Simulation summary

Task: estimate the r2SCAN+rVV10 result for the surface obtained by adsorbing 5.4 HCl per nm² on bare a-Al2O3 (surface area of 1.11 nm² per cell) (remark: a rebuilt layer, which a real surface needn't reach; from a provisional projection; one patch of a glass that a learned potential made).
Answer: mean pre-modification ICOHP of the unbroken back bonds to O for a lifted surface Al atom that binds 2 added Cl -6.00 eV